| formula | space group | theory | remark | density of states within about 0.4 eV of the Fermi level [states/eV per atom] | spin polarisation near the Fermi level [%] | largest spin moment on one atom [μB] |
|---|---|---|---|---|---|---|
| UFe8Al4 | I4/mmm | PBEsol | doubtful | 1.115 | -18.51 | 1.718 |